{"compound": "3R-molybdenum diselenide", "method": "r²SCAN+rVV10", "∂Pa/∂T at constant strain at 300 K [MPa/K]": 1.7, "b-axis thermal pressure coefficient at 300 K [MPa/K]": 1.7, "temperature derivative of thermal pressure in the c direction at 300 K [MPa/K]": 0.62}
{"compound": "wolframite-type nickel molybdate", "space_group": "P2/c", "system": "at 600 K", "method": "r²SCAN+U", "lattice thermal conductivity κL [W/(m·K)]": 4.3, "isotopically pure lattice thermal conductivity [W/(m·K)]": 4.3, "lattice thermal conductivity at a grain size of 100 nm [W/(m·K)]": 3.6, "phonon thermal diffusivity [mm²/s]": 1.2, "volumetric specific heat at constant volume [MJ/(m³ K)]": 3.56, "heat-capacity-weighted anharmonic phonon linewidth as a percentage of frequency": 4.5}